First-principles data

RPBE on r2SCAN geometries predicts that Cr on a lattice site (Cr<sub>Nb</sub>) in niobium metal (Im-3m) has a magnetic moment of Cr of 1.93 μB.